With DFT-LDA, we obtain for an atomically thin sheet of ZrS2Br2 a conduction band minimum below the vacuum level of 4.9 eV.

With rVV10, we obtain for an atomically thin sheet of β-TcCl3 (number of layers: 3) a cleavage energy of 0.3 J/m^2.

Calculations on PdAu3 (P63/mmc) with r2SCAN+SOC yield a density of states N(E) averaged over approximately E_F ± 0.2 eV of 0.312 states/eV per atom.

With DFT (PBEsol), we obtain for SiSe2 (I-42d, No. 122) a K_0 of 23 GPa.

With r2SCAN meta-GGA, we obtain for Zr substituting for Ca in CaMgNi2In4 (Amm2) (1 in 4) a length of lattice vector a of 7.479 Å, a b of 4.233 Å, a c of 10.03 Å, a ⟨d_NN⟩ (dopant site, 13-fold coordination) of 3.157 Å and a lattice volume change on a per-atom basis of -1.589 %.

With DFT (PBEsol), we obtain for the (11-20) facet of CoNiCu4 (R-3m, No. 166) (d_slab = 5.7 Å) a net magnetic moment μ of 0.3 Bohr magnetons per atom.

With rev-vdW-DF2, we obtain for the (010) facet of ScMoB2 (Amm2, No. 38) (d_slab = 6.5 Å) a vacuum work function of 3.8 eV.

Calculations on neutral Ti on the Sr site (TiSr) in SrTiF5 (C2/c, No. 15) (28-atom supercell) with r2SCAN meta-GGA yield a total spin magnetic moment of the cell of 6 μ_B and a highest spin moment of any atom of 1.411 μ_B.

With PBEsol+DMFT, we obtain for a substitutional Al impurity at the Co site (AlCo) in Hf3RhCo2 (P4/mmm, No. 123) (1 of 8 replaced) a maximum dynamically screened moment of a d shell in the paramagnetic state of 0.599 μ_B and a largest instantaneous d-shell magnetic moment of 1.519 μ_B.

Calculations on the (10-11) facet of Fe2CoNi2 (R-3m, No. 166) (d_slab = 8.6 Å) with BEEF-vdW (remark: doubtful: it includes the strain energy of another functional's geometry) yield a surface energy of 2.4 J/m^2.

Calculations on the (10-10) facet of PdPtGe (P6_3mc, No. 186) (d_slab = 7.1 Å) with r2SCAN+SOC yield a density of states N(E) averaged over approximately E_F ± 0.2 eV of 0.496 states/eV per atom.

With DFT (PBEsol), we obtain for Y2Rh2In (Immm) an average volume per atom of 21 Å3/atom.